Computed values

- Cs2HgS in Fm-3m, No. 225: PBE formation energy per atom -0.70 eV/atom
- Lu2HfN3Cl in P-6m2, No. 187: r2SCAN+rVV10 formation energy per atom -2.15 eV/atom
- Ba2LuUO6 in Fm-3m, No. 225: r²SCAN formation energy per atom -3.56 eV/atom
- ThMn2SiC in Cmcm, No. 63: r²SCAN formation energy per atom -0.52 eV/atom